Formula & Space group & System & Functional & Remark & Surface energy γ [J/m2] & experiment \\
\hline
NiRhCuAl & Pmm2 & (110) slab, 6.4 Å thick & GGA-PBE & doubtful: it includes the strain energy of another functional's geometry & 1.3 & - \\
L12 trinickel aluminide & - & (111) slab, 4.1 Å thick & r²SCAN & doubtful: it includes the strain energy of another functional's geometry & 2.1 & - \\
LaScAl2O6 & Imm2 & (100) surface, 10.7 Å film & MACE-MPA-0+D3(BJ) (machine-learned potential) & doubtful: the cells may differ in a second way, such as a distortion that only some of them made, so their differences needn't come from the stated change & 1.5 & - \\
CdHgZnS3 & P3m1 & (11-20) surface, 6.0 Å film & GGA-PBEsol & - & 0.4 & - \\
NaO$_{3}$Cl & P2$_{1}$/m & (001) slab, 12.4 Å thick & vdW-DF-C09 & - & 0.3 & - \\
rubidium graphite & P6/mmm & (10$\bar{1}$0) slab, 17.2 Å thick & GGA-PBE & - & 2.3 & - \\
fcc cobalt & - & (111) slab, 16.0 Å thick & CHGNet 0.3.0 (machine-learned potential) & - & 1.3 & Co (Fm-3m): mean surface energy 2.282 J/m² (high temperature, near melting point) \\
VNbSe$_{4}$ & P2$_{1}$/c & (001) slab, 8.6 Å thick & r²SCAN & doubtful: it includes the strain energy of another functional's geometry & 0.7 & - \\